Simulation summary

## tetragonal Mg7Zn5O12 (No. 123)
DFT-r2SCAN results
bulk modulus K: 177 GPa

## tetragonal LiRh4InGa4 (210) (No. 83)
r2SCAN+rVV10 results
E_surf: 1.35 J/m²

## orthorhombic Cr2MnC2 (No. 62)
DFT-r2SCAN results
enthalpy of formation: -0.02 eV per atom

## triclinic PbIn15O24 (No. 2)
DFT-HSE06 results
theoretical density: 7.27 g cm⁻³
E_hull (compound itself excluded from the hull): 19 meV per atom